{"compound": "tetragonal Sr2MgPt4Ge3", "space_group": "P-4m2", "method": "r2SCAN", "plasma frequency [eV]": 4.36, "rms Fermi velocity [×10⁵ m/s]": 5.15, "resistivity times mean free path [×10⁻¹⁶ Ω m²]": 14.3, "lowest plasma frequency [eV]": 3.60, "highest plasma frequency [eV]": 4.70, "resistivity times mean free path along best axis [×10⁻¹⁶ Ω m²]": 12.1}
{"compound": "monoclinic Li4(OH)3Cl", "space_group": "P2_1/m", "method": "r2SCAN", "elastic constant (C46) [GPa]": 1.6}
{"compound": "tetragonal CaAg2Zn2", "space_group": "I4/mmm", "method": "r2SCAN", "mean Bader basin volume (Ca) [Å³]": 15.0, "mean Bader basin volume (Ag) [Å³]": 24.4, "mean Bader basin volume (Zn) [Å³]": 18.6}
{"compound": "orthorhombic Ba2BiSbSe5", "space_group": "Cmc2_1", "method": "r²SCAN+rVV10", "volume [Å³/atom]": 31}